Calculated properties

DFT-r2SCAN run on tetragonal Co₄Ni₁₆OsPt₁₉ intermetallic (I4̄) finished: V/N = 13 Å³/atom